Calculated properties

Compound & Symmetry & System & Method & Result \\
\hline
rhombohedral As2 Ba3 Cu2 F2 & R3̄m, No. 166 & - & DFT (r2SCAN) & weighted surface energy of the Wulff shape 0.50 J/m2; proportion of the equilibrium particle surface occupied by the dominant facet type 40 %; degree of flatness of the equilibrium particle shape 1.74; degree of elongation of the equilibrium particle shape 1; equilibrium morphology sphericity 0.86; E_f of a 5 nm nanoparticle -1.879 eV atom⁻¹ \\
hexagonal Er2 I1 Ni2 & P6₃/mmc, No. 194 & - & DFT (r2SCAN) & weighted surface energy of the Wulff shape 0.64 J/m2; proportion of the equilibrium particle surface occupied by the dominant facet type 58 %; degree of flatness of the equilibrium particle shape 3.01; degree of elongation of the equilibrium particle shape 1; equilibrium morphology sphericity 0.77; E_f of a 5 nm nanoparticle -0.603 eV atom⁻¹ \\
hexagonal O1 Sr1 & P6₃/mmc, No. 194 & - & DFT (r2SCAN) & weighted surface energy of the Wulff shape 0.64 J/m2; proportion of the equilibrium particle surface occupied by the dominant facet type 39 %; degree of flatness of the equilibrium particle shape 1.1; degree of elongation of the equilibrium particle shape 1; equilibrium morphology sphericity 0.86; E_f of a 5 nm nanoparticle -2.777 eV atom⁻¹ \\
rhombohedral C2 Cd2 Ti3 & R3̄m, No. 166 & - & DFT (r2SCAN) & weighted surface energy of the Wulff shape 1.38 J/m2; proportion of the equilibrium particle surface occupied by the dominant facet type 37 %; degree of flatness of the equilibrium particle shape 1.59; degree of elongation of the equilibrium particle shape 1; equilibrium morphology sphericity 0.83; E_f of a 5 nm nanoparticle -0.520 eV atom⁻¹ \\
Cd4TeS3 & P-43m & - & r2SCAN+rVV10 & weighted surface energy of the Wulff shape 0.48 J/m2; proportion of the equilibrium particle surface occupied by the dominant facet type 96 %; degree of flatness of the equilibrium particle shape 1; degree of elongation of the equilibrium particle shape 1; equilibrium morphology sphericity 0.92; E_f of a 5 nm nanoparticle -0.580 eV atom⁻¹ \\
layered LiCrO₂ & R3̄m, No. 166 & - & DFT (r2SCAN) & weighted surface energy of the Wulff shape 1.25 J/m2; proportion of the equilibrium particle surface occupied by the dominant facet type 77 %; degree of flatness of the equilibrium particle shape 1.32; degree of elongation of the equilibrium particle shape 1; equilibrium morphology sphericity 0.84; E_f of a 5 nm nanoparticle -2.332 eV atom⁻¹ \\
ErCu4Al & Cmmm & - & DFT (r2SCAN) & weighted surface energy of the Wulff shape 1.65 J/m2; proportion of the equilibrium particle surface occupied by the dominant facet type 28 %; degree of flatness of the equilibrium particle shape 1.02; degree of elongation of the equilibrium particle shape 1.07; equilibrium morphology sphericity 0.96; E_f of a 5 nm nanoparticle -0.153 eV atom⁻¹ \\
cubic Al4 C3 & Fd3̄m, No. 227 & - & DFT (r2SCAN) & weighted surface energy of the Wulff shape 2.25 J/m2; degree of flatness of the equilibrium particle shape 1; degree of elongation of the equilibrium particle shape 1; equilibrium morphology sphericity 0.95; E_f of a 5 nm nanoparticle -0.009 eV atom⁻¹ \\
Zr3Tl2C2 & R-3m & - & DFT (r2SCAN) & weighted surface energy of the Wulff shape 0.97 J/m2; proportion of the equilibrium particle surface occupied by the dominant facet type 46 %; degree of flatness of the equilibrium particle shape 2.07; degree of elongation of the equilibrium particle shape 1; equilibrium morphology sphericity 0.79; E_f of a 5 nm nanoparticle -0.509 eV atom⁻¹ \\
trigonal Ac1 O6 U1 Y1 & P3m1, No. 156 & - & DFT (r2SCAN) & weighted surface energy of the Wulff shape 0.79 J/m2; proportion of the equilibrium particle surface occupied by the dominant facet type 76 %; degree of flatness of the equilibrium particle shape 1; degree of elongation of the equilibrium particle shape 1.29; equilibrium morphology sphericity 0.86; E_f of a 5 nm nanoparticle -3.548 eV atom⁻¹ \\
tetragonal Cl1 Co2 Pr2 Si2 & P4̄m2, No. 115 & - & DFT (r2SCAN) & weighted surface energy of the Wulff shape 0.86 J/m2; proportion of the equilibrium particle surface occupied by the dominant facet type 47 %; degree of flatness of the equilibrium particle shape 2.4; degree of elongation of the equilibrium particle shape 1; equilibrium morphology sphericity 0.82; E_f of a 5 nm nanoparticle -0.888 eV atom⁻¹ \\
hexagonal Pb1 S6 W2 Zr1 & P6₃/m, No. 176 & - & DFT (r2SCAN) & weighted surface energy of the Wulff shape 0.55 J/m2; proportion of the equilibrium particle surface occupied by the dominant facet type 55 %; degree of flatness of the equilibrium particle shape 2.79; degree of elongation of the equilibrium particle shape 1; equilibrium morphology sphericity 0.77; E_f of a 5 nm nanoparticle -0.911 eV atom⁻¹ \\
monoclinic Al1 B1 Ba1 O4 & C2/c, No. 15 & - & DFT (r2SCAN) & weighted surface energy of the Wulff shape 0.49 J/m2; proportion of the equilibrium particle surface occupied by the dominant facet type 45 %; degree of flatness of the equilibrium particle shape 1.59; equilibrium morphology sphericity 0.74; E_f of a 5 nm nanoparticle -3.031 eV atom⁻¹ \\
rhombohedral F4 N1 Sm1 Th1 & R3̄m, No. 166 & - & DFT (PBEsol) & weighted surface energy of the Wulff shape 0.63 J/m2; proportion of the equilibrium particle surface occupied by the dominant facet type 43 %; degree of flatness of the equilibrium particle shape 1.63; degree of elongation of the equilibrium particle shape 1; E_f of a 5 nm nanoparticle -3.492 eV atom⁻¹ \\
trigonal Eu2 F2 N1 & P3̄m1, No. 164 & face: (0 0 1) & DFT (r2SCAN) & weighted surface energy of the Wulff shape 0.51 J/m2; proportion of the equilibrium particle surface occupied by the dominant facet type 55 %; degree of flatness of the equilibrium particle shape 2; degree of elongation of the equilibrium particle shape 1; equilibrium morphology sphericity 0.78; E_f of a 5 nm nanoparticle -2.816 eV atom⁻¹ \\
tetragonal O1 Se1 Th1 & P4/nmm, No. 129 & - & DFT (r2SCAN) & weighted surface energy of the Wulff shape 0.67 J/m2; proportion of the equilibrium particle surface occupied by the dominant facet type 53 %; degree of flatness of the equilibrium particle shape 2.64; degree of elongation of the equilibrium particle shape 1; equilibrium morphology sphericity 0.79; E_f of a 5 nm nanoparticle -3.103 eV atom⁻¹ \\
orthorhombic Ba1 N2 Si1 & Cmce, No. 64 & - & DFT (r2SCAN) & weighted surface energy of the Wulff shape 0.93 J/m2; proportion of the equilibrium particle surface occupied by the dominant facet type 50 %; degree of flatness of the equilibrium particle shape 2.26; degree of elongation of the equilibrium particle shape 1.16; equilibrium morphology sphericity 0.80; E_f of a 5 nm nanoparticle -1.240 eV atom⁻¹ \\
rhombohedral Ca3 Nd1 Ni4 & R3̄m, No. 166 & - & DFT (r2SCAN) & weighted surface energy of the Wulff shape 0.72 J/m2; proportion of the equilibrium particle surface occupied by the dominant facet type 40 %; degree of flatness of the equilibrium particle shape 2.3; degree of elongation of the equilibrium particle shape 1 \\
tetragonal K1 La1 O4 Ti1 & P4/nmm, No. 129 & - & DFT (r2SCAN) & weighted surface energy of the Wulff shape 0.44 J/m2; proportion of the equilibrium particle surface occupied by the dominant facet type 68 %; degree of flatness of the equilibrium particle shape 3.88; degree of elongation of the equilibrium particle shape 1; equilibrium morphology sphericity 0.67; E_f of a 5 nm nanoparticle -3.195 eV atom⁻¹ \\
orthorhombic Nd1 O1 S1 & Cmce, No. 64 & - & DFT (r2SCAN) & weighted surface energy of the Wulff shape 0.82 J/m2; proportion of the equilibrium particle surface occupied by the dominant facet type 63 %; degree of flatness of the equilibrium particle shape 1.39; degree of elongation of the equilibrium particle shape 1; equilibrium morphology sphericity 0.90; E_f of a 5 nm nanoparticle -2.683 eV atom⁻¹ \\
perovskite BaSnO₃ & - & - & DFT (r2SCAN) & weighted surface energy of the Wulff shape 1.33 J/m2; proportion of the equilibrium particle surface occupied by the dominant facet type 41 %; degree of flatness of the equilibrium particle shape 1; degree of elongation of the equilibrium particle shape 1; equilibrium morphology sphericity 0.96; E_f of a 5 nm nanoparticle -2.316 eV atom⁻¹ \\
tetragonal C1 N1 Th2 Tl1 & I4̄m2, No. 119 & - & DFT (r2SCAN) & weighted surface energy of the Wulff shape 0.83 J/m2; degree of flatness of the equilibrium particle shape 1.91; degree of elongation of the equilibrium particle shape 1; E_f of a 5 nm nanoparticle -0.636 eV atom⁻¹ \\
CaTiN2 & P4/nmm & - & DFT (r2SCAN) & weighted surface energy of the Wulff shape 1.26 J/m2; proportion of the equilibrium particle surface occupied by the dominant facet type 46 %; degree of flatness of the equilibrium particle shape 1.17; degree of elongation of the equilibrium particle shape 1; equilibrium morphology sphericity 0.92; E_f of a 5 nm nanoparticle -1.501 eV atom⁻¹ \\
rhombohedral Li2 Mg1 N4 Ti2 & R3̄m, No. 166 & - & DFT (r2SCAN) & weighted surface energy of the Wulff shape 0.63 J/m2; proportion of the equilibrium particle surface occupied by the dominant facet type 58 %; degree of flatness of the equilibrium particle shape 3.28; degree of elongation of the equilibrium particle shape 1; equilibrium morphology sphericity 0.68; E_f of a 5 nm nanoparticle -1.313 eV atom⁻¹ \\